{"formula": "Mg/Ti co-doped zinc-blende GaN (4.17% Mg and 4.17% Ti, as fractions of cation sites)", "case": "stress-free, one quasi-random Ga44Mg2Ti2N48 cell", "xc": "r2SCAN", "remark": "not checked against measurements", "lattice constant a [Å]": 4.511}